Computed values

orthorhombic SrPbTi2O6 (Amm2), -3% equibiaxial strain in (001)
functional: SevenNet-l3i5+D3(BJ) (machine-learned potential)
energy difference ΔE with respect to the unstrained lattice: 11.46 meV per atom
mean in-plane normal stress in the tension-positive convention: -2.312 GPa